Relaxed structures from a DFT study of O at the coincidence interface of Ir(111) with β-Si3N4(0001)

They can include metastable forms and reference structures, such as a clean host or a free molecule. Learned potentials proposed many of the starting structures, and made any amorphous part.

A periodic cell (Ir125N96OSi72), relaxed in r2SCAN with the first 67 atoms held:
294
Lattice="13.5935 0 0 -6.7967 11.7723 0 -0.6622 -0.2067 22.9038" pbc="T T T"
Ir -0.175 1.789 1.442
Ir 5.171 1.795 1.435
Ir 10.735 1.868 1.389
Ir 0.954 4.197 1.37
Ir -2.969 6.338 1.383
Ir -3.002 11.196 1.44
Ir -0.253 11.193 1.434
Ir 9.219 4.051 1.47
Ir 7.773 6.46 1.53
Ir -0.32 6.565 1.455
Ir 2.485 6.605 1.521
Ir 5.256 11.116 1.526
Ir -1.621 4.132 1.635
Ir 3.691 4.161 1.587
Ir 6.486 4.155 1.584
Ir -4.312 8.729 1.578
Ir 1.13 8.877 1.57
Ir 3.842 8.855 1.643
Ir -5.702 11.151 1.582
Ir 2.544 11.29 1.57
Ir 2.469 1.737 1.694
Ir 7.839 1.787 1.68
Ir 5.148 6.513 1.658
Ir 6.515 8.815 1.656
Ir -1.596 8.893 1.679
Si 2.797 -0.15 20.997
N 4.523 0.003 20.964
N 11.264 1.145 21
N 2.027 1.412 20.97
N 6.979 1.462 20.963
Si 5.244 1.575 20.997
N 0.154 5.288 21.009
N 8.917 5.367 21.014
N -2.249 8.92 20.965
N 1.953 9.21 21.017
N 6.962 9.413 21.047
Si -1.275 10.36 20.984
Si -1.239 2.528 21.108
Si 9.57 3.732 21.108
N 4.636 4.958 21.062
Si -1.589 5.54 21.111
Si 5.614 6.447 21.135
Si 2.742 7.613 21.112
Si 5.185 9.518 21.121
N -2.284 3.933 21.216
N 4.514 7.858 21.194
N 8.872 -0.081 22.366
Si 10.645 0.282 22.378
Si 7.887 1.444 22.43
Si 1.595 2.211 22.436
N 4.719 2.359 22.413
N 2.426 3.825 22.381
Si 4.23 4.003 22.446
Si 1.222 5.179 22.379
Si 8.481 6.345 22.387
N 6.786 6.453 22.375
N 2.162 6.594 22.355
N -4.546 8.063 22.375
Si -2.733 8.147 22.429
Si -5.604 9.538 22.435
Si 1.342 10.043 22.408
N -0.333 10.408 22.403
N 4.593 10.528 22.363
N -4.419 10.777 22.409
N -0.151 2.511 22.5
N 9.013 2.805 22.5
N -2.12 6.487 22.5
Ir 11.975 1.031 3.638
Ir 1.068 5.704 3.635
Ir 9.273 5.696 3.649
Ir 3.86 0.976 3.742
Ir 6.495 0.974 3.748
Ir 5.145 3.351 3.747
Ir -4.333 10.4 3.746
Ir 1.1 10.45 3.747
Ir 1.073 0.995 3.804
Ir 9.262 1.034 3.824
Ir -0.273 3.354 3.78
Ir 2.423 3.351 3.82
Ir 7.901 3.374 3.786
Ir 10.614 3.372 3.807
Ir -1.619 5.72 3.796
Ir 3.77 5.72 3.78
Ir 6.527 5.693 3.785
Ir -2.968 8.045 3.817
Ir 7.907 8.037 3.771
Ir -0.257 8.063 3.789
Ir 2.43 8.086 3.773
Ir 5.168 8.071 3.826
Ir 6.547 10.428 3.798
Ir -1.625 10.467 3.752
Ir 3.838 10.46 3.766
Ir -0.292 0.221 6.008
Ir 2.429 0.226 5.982
Ir 5.166 0.227 6.002
Ir 7.881 0.229 5.977
Ir 10.621 0.215 5.991
Ir -1.637 2.561 5.973
Ir 1.058 2.582 5.98
Ir 3.804 2.57 5.965
Ir 6.542 2.575 5.967
Ir 9.259 2.603 6.005
Ir -0.254 4.928 5.955
Ir 2.442 4.949 5.957
Ir 5.151 4.915 5.963
Ir -2.995 4.952 5.987
Ir 7.885 4.952 5.985
Ir -4.361 7.28 5.958
Ir -1.615 7.296 5.999
Ir 1.114 7.293 5.986
Ir 3.794 7.292 6.005
Ir 6.527 7.279 6.013
Ir -5.702 9.639 5.978
Ir -2.997 9.644 5.973
Ir 5.176 9.644 6.026
Ir -0.273 9.65 5.991
Ir 2.452 9.656 5.967
Ir -3.004 11.212 8.133
Ir 2.423 1.798 8.181
Ir 5.186 1.808 8.161
Ir 7.901 1.809 8.191
Ir 10.639 1.81 8.214
Ir 6.537 4.149 8.167
Ir -1.613 4.172 8.155
Ir 1.082 4.168 8.174
Ir 3.796 4.151 8.163
Ir 9.261 4.176 8.224
Ir -0.26 6.518 8.161
Ir 5.154 6.473 8.176
Ir -3.049 6.556 8.211
Ir -4.347 8.842 8.226
Ir 3.784 8.845 8.191
Ir 1.085 8.858 8.161
Ir 6.515 8.854 8.224
Ir -5.74 11.23 8.21
Ir -0.255 11.235 8.248
Ir 2.462 11.214 8.157
Ir -0.286 1.781 8.255
Ir 2.416 6.496 8.329
Ir 7.904 6.537 8.261
Ir -1.631 8.902 8.253
Ir 5.156 11.18 8.32
Ir 3.809 1.033 10.264
Ir 9.3 1.024 10.33
Ir 2.44 3.35 10.308
Ir -1.674 5.829 10.252
Ir -0.216 8.04 10.321
Ir 5.096 7.994 10.328
Ir -4.36 10.467 10.316
Ir 6.753 1.013 10.439
Ir -0.233 3.283 10.43
Ir 5.226 3.296 10.409
Ir 7.94 3.381 10.415
Ir 10.685 3.436 10.416
Ir 6.533 5.69 10.376
Ir 1.173 10.412 10.375
Ir 11.899 0.95 10.476
Ir 1.149 1.065 10.51
Ir 3.817 5.559 10.46
Ir 9.213 5.819 10.522
Ir 7.845 8.133 10.513
Ir 6.56 10.436 10.497
Ir -1.59 10.606 10.522
Ir 0.982 5.634 10.558
Ir 2.398 8.009 10.603
Ir -2.976 8.192 10.553
Ir 3.8 10.36 10.679
N 2.234 9.661 11.963
N 4.344 0.251 12.115
O 0.026 8.071 12.308
Si 5.237 1.818 12.371
N 7.03 9.293 12.352
Si -0.901 9.399 12.44
Si 5.263 9.499 12.443
Si -4.14 11.503 12.414
N 11.578 1.076 12.507
N 1.728 1.185 12.505
N 6.857 1.319 12.506
Si -1.169 2.557 12.504
Si 9.391 3.735 12.461
N -2.39 3.848 12.505
N 0.158 5.297 12.502
N 8.987 5.387 12.531
Si -1.563 5.498 12.505
Si 5.785 6.279 12.465
Si 3.23 6.881 12.494
N 4.793 7.799 12.467
N -2.495 8.771 12.492
N 4.258 5.377 12.631
N 9.103 0.015 13.708
Si 1.619 10.173 13.678
Si 10.881 0.189 13.786
Si 7.981 1.384 13.784
Si 1.481 2.255 13.816
N 4.722 2.587 13.845
N 2.217 3.872 13.761
Si -5.575 9.273 13.814
N -0.167 10.209 13.793
N 8.968 2.843 13.882
Si 3.925 4.148 13.865
Si 1.168 5.298 13.861
Si 8.362 6.197 13.888
N 6.622 6.263 13.947
N -2.106 6.356 13.922
N 2.253 6.71 13.902
N -4.625 7.812 13.875
Si -2.893 7.936 13.886
N 4.776 10.332 13.88
N -4.518 10.653 13.883
N -0.223 2.577 13.951
N 4.535 -0.005 15.159
Si 5.248 1.628 15.242
N 4.531 7.818 15.249
N 2.074 9.284 15.17
Si -1.224 10.304 15.198
N 11.338 1.022 15.278
N 2.015 1.414 15.276
N 7.008 1.416 15.263
Si -1.246 2.476 15.334
Si 9.533 3.708 15.311
N -2.299 3.892 15.308
N 4.495 4.962 15.319
N 8.833 5.327 15.335
N 0.196 5.361 15.32
Si -1.573 5.512 15.339
Si 5.562 6.37 15.33
Si 2.756 7.652 15.269
N -2.277 8.856 15.27
N 7.01 9.287 15.272
Si 5.253 9.448 15.303
Si -4.031 11.573 15.271
Si 1.54 10.134 16.641
N 9.051 -0.017 16.675
Si 10.817 0.168 16.704
Si 8.002 1.416 16.697
Si 1.528 2.294 16.71
N 4.76 2.485 16.7
N 2.247 3.92 16.723
Si 4.013 4.098 16.744
Si 1.207 5.364 16.733
Si 8.33 6.212 16.745
N 2.232 6.822 16.726
N -4.543 7.835 16.739
Si -2.775 8.023 16.721
Si -5.586 9.273 16.716
N -0.234 10.294 16.654
N 4.753 10.32 16.734
N -4.549 10.721 16.712
N -0.241 2.462 16.762
N 9.035 2.86 16.754
N -2.051 6.399 16.765
N 6.557 6.382 16.763
N 4.523 -0.007 18.104
N 11.326 1.03 18.148
N 2.014 1.431 18.149
N 7.014 1.443 18.139
Si 5.242 1.616 18.135
N -2.258 8.88 18.144
N 2.013 9.277 18.115
Si -1.223 10.329 18.107
Si -4.042 11.581 18.142
Si -1.239 2.478 18.196
Si 9.546 3.73 18.193
N -2.28 3.915 18.221
N 4.533 4.962 18.181
N 8.806 5.343 18.181
N 0.211 5.381 18.171
Si -1.558 5.538 18.203
Si 5.562 6.414 18.204
Si 2.751 7.661 18.171
N 4.516 7.845 18.197
N 7.005 9.304 18.162
Si 5.233 9.467 18.187
N 9.052 -0.007 19.615
Si 10.817 0.188 19.586
Si 8.013 1.439 19.572
Si 1.523 2.312 19.579
N -0.25 2.474 19.64
N 4.75 2.488 19.574
N 9.042 2.889 19.64
N 2.257 3.937 19.644
Si 4.039 4.111 19.621
Si 1.205 5.372 19.599
Si 8.322 6.224 19.604
N -2.045 6.41 19.64
N 6.562 6.424 19.634
N 2.252 6.8 19.61
N -4.556 7.853 19.64
Si -2.782 8.028 19.578
Si -5.602 9.307 19.607
Si 1.522 10.136 19.565
N -0.237 10.326 19.552
N 4.73 10.338 19.615
N -4.549 10.731 19.58

A slab (Ir125N96OSi72), relaxed in r2SCAN with the first 67 atoms held:
294
Lattice="13.5935 0 0 -6.7967 11.7723 0 0 0 34.08" pbc="T T F"
N 4.512 0.007 15.265
N 11.263 1.143 15.309
N 2.021 1.412 15.267
N 6.974 1.462 15.267
Si 5.238 1.579 15.294
N 4.63 4.959 15.343
N 0.153 5.286 15.309
N 8.916 5.365 15.309
N -2.256 8.92 15.267
N 1.944 9.202 15.343
N 6.962 9.406 15.343
Si -1.286 10.365 15.294
Si -4.009 11.622 15.294
Si -1.24 2.526 15.41
Si 9.57 3.73 15.41
Si -1.59 5.539 15.41
Si 5.612 6.444 15.424
Si 2.74 7.608 15.424
Si 5.184 9.514 15.424
N 11.308 3.931 15.517
N 4.512 7.856 15.495
Si 10.638 0.276 16.682
Si 7.883 1.437 16.733
Si 1.588 2.211 16.733
N 4.718 2.366 16.71
N 2.419 3.825 16.675
Si 4.221 4.007 16.731
Si 1.216 5.178 16.682
Si 8.479 6.34 16.682
N 6.784 6.451 16.665
N 2.16 6.59 16.665
N -4.545 8.058 16.675
Si -2.731 8.146 16.733
Si 7.99 9.528 16.731
Si 1.325 10.032 16.731
N -0.345 10.422 16.71
N 4.593 10.525 16.665
N -4.431 10.778 16.71
N 2.068 11.683 16.675
N -0.155 2.509 16.801
N 9.012 2.798 16.801
N -2.118 6.487 16.801
Ir 4.514 1.592 18.641
Ir 10.074 1.666 18.585
Ir 0.295 3.995 18.585
Ir 9.963 6.134 18.585
Ir -3.658 10.989 18.641
Ir -0.913 10.986 18.641
Ir -0.835 1.588 18.661
Ir 8.554 3.848 18.661
Ir 7.115 6.255 18.73
Ir -0.98 6.359 18.661
Ir 1.825 6.401 18.73
Ir 4.596 10.91 18.73
Ir 11.308 3.931 18.84
Ir 3.032 3.961 18.783
Ir 5.827 3.951 18.783
Ir 8.624 8.521 18.783
Ir 0.473 8.669 18.783
Ir 7.236 10.947 18.783
Ir 1.879 11.084 18.783
Ir 1.815 1.53 18.889
Ir 7.179 1.582 18.889
Ir 4.49 6.31 18.857
Ir 3.184 8.647 18.857
Ir 5.862 8.61 18.857
Ir -2.255 8.682 18.889
O 6.361 2.326 5.824
N 4.48 0.014 6.487
N 11.313 3.932 6.517
N 4.516 7.859 6.518
N 11.291 1.088 6.728
N 6.989 1.177 6.747
N 2.052 1.454 6.715
N 4.469 5.032 6.725
N 0.193 5.333 6.723
N 8.867 5.384 6.722
N -2.291 8.95 6.726
N 2.067 9.294 6.725
N 6.99 9.257 6.716
Si 5.317 1.537 6.812
Si 2.796 0.05 6.935
Si 9.614 3.987 6.943
Si -1.481 10.318 6.943
Si 12.124 2.438 6.958
Si -1.391 5.385 6.956
Si 5.328 6.363 6.951
Si 2.817 7.897 6.959
Si 5.406 9.304 6.954
Si 10.82 0.185 8.068
Si 8.053 1.419 8.114
Si 1.532 2.322 8.059
N 4.731 2.471 8.132
N 9.066 2.88 8.138
N 2.25 3.932 8.091
Si 4.008 4.119 8.059
Si 1.212 5.357 8.064
Si 8.329 6.25 8.061
N 9.048 7.859 8.087
Si -2.789 8.05 8.055
Si 8.004 9.281 8.06
Si 1.531 10.157 8.064
N -0.251 10.405 8.141
N -4.522 10.724 8.141
N 2.267 11.768 8.107
N -0.256 2.537 8.16
N -2.086 6.388 8.155
N 6.544 6.457 8.154
N 2.286 6.798 8.159
N 4.719 10.308 8.158
N 4.509 0.003 9.528
N 11.339 1.012 9.585
N 1.975 1.447 9.573
N 7.035 1.477 9.573
Si 5.259 1.633 9.578
Si -1.247 2.469 9.626
Si 9.519 3.773 9.623
N 11.302 3.929 9.553
N 4.539 4.941 9.58
N 0.229 5.408 9.582
N 8.768 5.37 9.579
Si -1.535 5.561 9.622
Si 5.55 6.391 9.622
Si 2.728 7.686 9.626
N 4.512 7.853 9.558
N -2.256 8.861 9.575
N 1.975 9.288 9.583
N 7.024 9.325 9.58
Si 5.263 9.479 9.626
Si -1.247 10.319 9.603
Si -4.072 11.613 9.602
N 9.048 0.004 11.031
Si 10.811 0.184 11.019
Si 8.01 1.437 11.016
Si 1.524 2.318 11.006
N -0.25 2.491 11.049
N 4.756 2.494 11.01
N 9.041 2.891 11.044
N 2.25 3.933 11.028
Si 4.016 4.114 11.014
Si 1.21 5.367 11.016
Si 8.316 6.239 11.016
N -2.053 6.412 11.047
N 6.547 6.41 11.046
N 2.244 6.814 11.048
N 9.042 7.853 11.027
Si -2.789 8.034 11.005
Si 7.999 9.287 11.016
Si 1.527 10.156 11.019
N -0.243 10.33 11.022
N 4.747 10.337 11.047
N -4.563 10.737 11.02
N 4.511 0.006 12.429
N 2 1.442 12.445
N 7.012 1.463 12.447
Si 5.237 1.628 12.445
N -2.271 8.884 12.445
N 11.326 1.042 12.46
Si -1.245 2.492 12.495
Si 9.544 3.752 12.493
N 11.309 3.93 12.505
N 4.532 4.97 12.464
N 0.209 5.387 12.459
N 8.799 5.36 12.458
Si -1.557 5.55 12.493
Si 5.557 6.421 12.494
Si 2.75 7.665 12.496
N 4.513 7.853 12.501
N 2.008 9.28 12.467
N 6.999 9.309 12.465
Si 5.231 9.474 12.496
Si -1.244 10.339 12.452
Si -4.053 11.596 12.451
Si 10.815 0.193 13.896
Si 8.012 1.445 13.881
Si 1.517 2.318 13.879
N -0.255 2.484 13.936
N 4.744 2.497 13.876
N 9.041 2.897 13.934
N 2.252 3.94 13.937
Si 4.033 4.119 13.904
Si 1.199 5.371 13.895
Si 8.319 6.227 13.895
N -2.046 6.412 13.935
N 6.56 6.424 13.922
N 2.25 6.796 13.923
N 9.033 7.854 13.937
Si -2.788 8.029 13.879
Si 7.987 9.306 13.906
Si 1.518 10.139 13.906
N -0.242 10.333 13.879
N 4.727 10.343 13.922
N -4.558 10.733 13.879
N 2.252 11.771 13.938
Ir 11.317 0.819 20.843
Ir 0.403 5.488 20.844
Ir 8.612 5.475 20.844
Ir 0.422 0.787 20.995
Ir 3.198 0.764 20.95
Ir 5.828 0.762 20.951
Ir 8.602 0.817 21.021
Ir -0.931 3.138 21.003
Ir 1.762 3.138 21.018
Ir 4.486 3.136 20.955
Ir 9.948 3.147 21.003
Ir 7.238 3.155 20.994
Ir -2.279 5.496 21.003
Ir 3.112 5.493 20.97
Ir 5.866 5.467 20.984
Ir -3.623 7.824 21.018
Ir -0.919 7.839 20.996
Ir 7.252 7.818 20.97
Ir 1.772 7.871 20.982
Ir 4.512 7.851 21.019
Ir -4.985 10.185 20.953
Ir 0.443 10.232 20.954
Ir 3.171 10.242 20.971
Ir 5.899 10.217 20.985
Ir -2.286 10.257 20.952
Ir 1.79 -0.001 23.195
Ir 4.512 0.003 23.215
Ir 7.23 0.009 23.177
Ir 9.955 -0.001 23.188
Ir 0.422 2.351 23.201
Ir 3.149 2.354 23.178
Ir 5.869 2.363 23.195
Ir 8.591 2.372 23.203
Ir 11.303 2.352 23.186
Ir -0.918 4.71 23.183
Ir 1.793 4.722 23.188
Ir 4.5 4.707 23.185
Ir 7.221 4.724 23.195
Ir 9.948 4.72 23.184
Ir -2.273 7.059 23.202
Ir 0.449 7.069 23.195
Ir 3.142 7.075 23.192
Ir 5.87 7.054 23.191
Ir 8.582 7.062 23.188
Ir -3.638 9.418 23.177
Ir -0.92 9.421 23.195
Ir 1.795 9.436 23.185
Ir 4.526 9.426 23.193
Ir 7.243 9.414 23.185
Ir 5.867 11.762 23.194
Ir 1.791 1.57 25.411
Ir 4.506 1.572 25.389
Ir 7.227 1.578 25.411
Ir 9.952 1.58 25.391
Ir 12.665 1.572 25.401
Ir 0.427 3.929 25.39
Ir 3.143 3.927 25.392
Ir 5.871 3.93 25.399
Ir 8.589 3.933 25.401
Ir 11.309 3.928 25.402
Ir -0.921 6.281 25.402
Ir 1.788 6.282 25.403
Ir 4.51 6.282 25.401
Ir 7.235 6.279 25.402
Ir 9.953 6.277 25.392
Ir -2.279 8.638 25.411
Ir 0.435 8.637 25.399
Ir 3.154 8.639 25.399
Ir 5.874 8.636 25.401
Ir 8.597 8.629 25.393
Ir -3.639 10.988 25.389
Ir -0.924 10.999 25.389
Ir 1.797 11.002 25.394
Ir 4.514 10.998 25.402
Ir 7.23 10.991 25.399
Ir 0.436 0.785 27.58
Ir 3.156 0.786 27.574
Ir 5.87 0.786 27.575
Ir 8.59 0.795 27.573
Ir 11.305 0.787 27.573
Ir -0.929 3.146 27.574
Ir 1.787 3.139 27.571
Ir 4.513 3.146 27.558
Ir 7.228 3.143 27.577
Ir 9.953 3.146 27.575
Ir -2.284 5.491 27.575
Ir 0.438 5.495 27.574
Ir 3.149 5.498 27.567
Ir 5.871 5.494 27.575
Ir 8.591 5.501 27.574
Ir -3.638 7.85 27.572
Ir 7.231 7.848 27.567
Ir -0.926 7.855 27.577
Ir 1.79 7.852 27.573
Ir 4.512 7.852 27.575
Ir -5.006 10.206 27.559
Ir -2.284 10.209 27.576
Ir 0.437 10.205 27.558
Ir 3.155 10.209 27.567
Ir 5.876 10.21 27.573
